orthorhombic BiInCa2Sr2 (space group Pmm2) by PBE+SOC (remark: doubtful: it includes the strain energy of another functional's geometry) → Ca4InBi–Sr4InBi mixing energy (P4mm endmembers as reference) 0.598 meV per atom